DFT results

LDA predicts that BaMg₂P₂ [P-3m1] has a mean atomic volume of 24.1 Å^3/atom.
PET-OMAD-S (machine-learned potential) predicts that Ti₃SiRu₄ [Im-3m] has a transverse elastic wave velocity in the polycrystal of 3.824 km s⁻¹ and a Debye temperature from elastic constants of 530.6 K.
PET-OMat-S+D3(BJ) (machine-learned potential) gives 2H-SnS₂ [P-3m1] (biaxial ε_∥ = +1%, (0001) plane) a strain energy of 1.915 meV/atom and an average in-plane stress (tensile positive) of 1.283 GPa.
PBEsol gives Ti2HfC2N [I4mm] (on the lattice of Ti2VC2N) a computed E_gap of 0.00 eV.